Computed values

HfZrMo2W2 (Imm2); GGA-PBE; formation energy: -0.2 eV/atom
CHf₂O (R3̄m); GGA-PBE (remark: doubtful: it includes the strain energy of another functional's geometry); formation energy: -1.8 eV/atom